melilite-type distrontium zinc disilicate by DD-RSH-CAM with spin-orbit coupling => theoretical excess of the least direct gap over the band gap by DD-RSH-CAM 0.42 eV
Ca4Bi2O9 (P-3c1) by DD-RSH-CAM with spin-orbit coupling => theoretical excess of the least direct gap over the band gap by DD-RSH-CAM 0.00 eV
MgSiAsP (I212121) by DD-RSH-CAM with spin-orbit coupling => theoretical excess of the least direct gap over the band gap by DD-RSH-CAM 0.00 eV
ZnBeO2 (zinc beryllium oxide) (I-42d) by DD-RSH-CAM with spin-orbit coupling => theoretical excess of the least direct gap over the band gap by DD-RSH-CAM 0.00 eV